When a neutral Te-on-Pb antisite in a sheet of PbSiCTe (36-atom cell) is calculated with DFT-PBEsol (remark: doubtful), the workfunction is 3.47 eV.
We ran PBE+D3(BJ) on neutral V_O (4-fold site) in HAlO2 (space group Cmc2_1, No. 36) (under +0.8% of biaxial strain in the (010) plane, 32-atom cell) and found that its mean outward NN displacement Δr around the defect is -0.028 Å and its largest displacement magnitude among host-lattice atoms is 0.043 Å.
We ran PET-MAD-S 1.6 (machine-learned potential) on Hf3TaWC5 (space group Imm2, No. 44) and found that its E_f is -0.81 eV/atom.
When a thin film exposing the (0001) face of In (about 8 Å thick, with Al for the outermost In) is calculated with DFT-PBE, the workfunction is 4.38 eV.
When a (110)-oriented CoPtAgAl surface (space group F-43m, No. 216) (4.3 Å film) is calculated with MACE-MPA-0 (machine-learned potential), the E_surf is 1.05 J m-2.
When neutral Cu_i in CdO (space group Imm2, No. 44) (under -1% of biaxial strain in the (110) plane, 32-atom cell, O-rich) is calculated with DFT-PBEsol, the energy of formation is 1.08 eV.
We ran DFT-PBE on ordered Zn0.2Cd0.8S0.2Se0.4Te0.4 (space group Cm, No. 8) and found that its mixing energy relative to Zn5SSe2Te2 and Cd5SSe2Te2 in the Cm structure is 8.156 meV atom⁻¹.
When a (11-20)-oriented Ti2CN surface (space group R-3m, No. 166) (4.5 Å film) is calculated with DFT-r2SCAN, the DOS near EF (about ±0.2 eV) is 0.380 states/eV per atom.
When the (010) surface of In3AlP2As2 (space group Cm) (10.4 Å film) is calculated with DFT-PBEsol, the calculated band gap is 0.87 eV.
When a (11-20)-oriented NiCu2Al surface (space group P3m1, No. 156) (5.3 Å film) is calculated with DFT-PBE, the mean nearest-neighbour distance is 2.424 Å, the distance between the top and bottom atomic planes of the slab is 4.265 Å and the minimum distance between any two atoms is 2.342 Å.
We ran DFT-r2SCAN on the (110) surface of Mn2IrGe (space group F-43m) (6.2 Å film) and found that its magnetic moment is 1.96 μB per atom.
When the (010) surface of AgGaSeTe (space group Cm) (7.9 Å film) is calculated with DFT (LDA) (remark: doubtful: the cells may differ in a second way, such as a distortion that only some of them made, so their differences needn't come from the stated change), the DOS near EF (about ±0.2 eV) is 0.200 states/eV per atom.
When YAlO3 (space group R-3c) is calculated with DFT-PBEsol, the calculated band gap is 5.06 eV.
When a (110)-oriented MnNiAl2 surface (space group P4/mmm, No. 123) (5.9 Å film) is calculated with DFT (LDA), the E_surf is 2.17 J m-2.
In the lab, bulk Sn (α, Fd-3m) shows a band gap of 0.0 eV (0 K). When a (101)-oriented body-centered tetragonal Sn surface (space group I4/mmm, No. 139) (11.0 Å film) is calculated with rSCAN, the calculated band gap is 0.00 eV.
When neutral O_i in wurtzite ZnTe (space group P6_3mc, No. 186) (36-atom cell, Te-rich) is calculated with MACE-MPA-0 (machine-learned potential), the energy of formation is -0.43 eV.
We ran DFT-HSE06 on a 2D form of ordered Mg0.5Cd0.5ClBr (space group Cm, No. 8) (3 layers) and found that its calculated minimum direct energy gap is 4.803 eV.
We ran DFT-PBE on HfNbAlC (space group P-3m1) and found that its bulk modulus B is 152 GPa.
We ran HSEsol on a thin film exposing the (110) face of ordered Sc0.5Al0.5N (about 8 Å thick ({100} on the underlying cubic axes), with Ga for the outermost Sc) and found that its calculated minimum direct energy gap is 2.488 eV.
When a neutral I-on-Cl antisite in Li2ClI (space group R-3m) (28-atom cell, from the pure elements) is calculated with DFT-PBE, the energy of formation is 1.07 eV.
When neutral V_Ge in Sn2CGe (space group R3m, No. 160) (28-atom cell) is calculated with DFT-PBE, the DOS near EF (about ±0.4 eV) is 0.209 states/eV per atom.
We ran DFT-PBE on neutral V_Hf (site 2 of 2) in ordered Hf0.75Zr0.25O2 (space group I-42m, No. 121) (24-atom cell) and found that its mean outward NN displacement Δr around the defect is 0.130 Å and its largest displacement magnitude among host-lattice atoms is 0.212 Å.
When neutral Mo_i in 2H-MoS2 (24-atom cell) is calculated with vdW-DF-cx, the largest single-site spin moment (m_max) is 0.028 μB.
We ran DFT-PBEsol on neutral V_C in HfWC (space group P3m1, No. 156) (27-atom cell) and found that its mean outward NN displacement Δr around the defect is 0.033 Å and its largest displacement magnitude among host-lattice atoms is 0.076 Å.
When neutral Te_Ga (site 2 of 2) in defect chalcopyrite CdGa2Te4 (35-atom cell) is calculated with DFT-r2SCAN, the calculated width of the largest electronic gap close to EF is 0.416 eV and the calculated E_LUMO − E_HOMO is 0.307 eV.
We ran DFT-PBE on the (010) surface of Bi3SbSeTe5 (space group Cm) (6.5 Å film) (remark: doubtful: the cell's symmetry or starting geometry may have kept it from a lower structure) and found that its electron affinity (EA) is 3.86 eV.
We ran DFT-PBE on Rh2CdPb2Ge (space group Fmm2, No. 42) and found that its mean bond length at the Ge site for 15-fold coordination is 3.293 Å.
We ran DFT-PBEsol on a (100)-oriented B19 WIr surface (8.9 Å film) and found that its E_surf is 3.02 J m-2.
When SnPt2Se6 (space group C2/m) is calculated with PBE+D3(BJ), the calculated band gap is 0.18 eV.
We ran DFT-r2SCAN on the (11-20) surface of Ge3Si (space group R3m) (7.9 Å film, hydrogen-capped) and found that its film thickness t between the outermost non-hydrogen atom centers is 5.952 Å and its smallest separation between two non-hydrogen atoms is 2.384 Å.
When a 2D form of Ge2CO2 (space group I-4m2, No. 119) (2 layers) is calculated with PBE+D3(BJ), the cleavage energy Ecl is 0.38 J m-2.
When the (110) surface of Mg3ZnO4 (space group P4/mmm) (8.5 Å film) is calculated with PBE+D3(BJ), the electron affinity (EA) is 2.26 eV.